We ran GGA-PBEsol on a substitutional Ga impurity at the Hg site (site 1 of 2) in Cd2Hg2MgTe5 (#8) (1 in 6) (remark: doubtful) and found that its energy of substitution is 0.2 eV.
We ran HSE06+D3(BJ) on a 2D slab of Pt3S9SeSn2 (#8) (1 layer) and found that its calculated electronic band gap is 1.8 eV.
We ran MS0 on Ga2Nb5Sb (#140) and found that its density of states within about 0.4 eV of the Fermi energy is 0.340 states/eV per atom.
When the (100) facet of As2Ga5PSb2 (#119) (4.1 Å film) is calculated with optB88-vdW, the CBM depth below vacuum is 4.2 eV.